crystal & symmetry & system & functional & remark & result \\
\hline
SnGe3 & P3m1 & (11-20) surface, 4.2 Å film, hydrogen-capped & PBE & - & electron affinity χ 2.8 eV \\
NiPd₂PtSi₄ & Pm & - & PW91 & doubtful: it includes the strain energy of another functional's geometry & E_f -0.5 eV per atom \\
beta-OPb & Pbcm & ultrathin sheet, 1 layer & PBE+D3(BJ) & - & E_f -1.0 eV per atom \\
Sb₂Se₂Te & R-3m & ultrathin sheet, 2 layers & PBE+D3(BJ) & - & E_vac − E_VBM 5.1 eV \\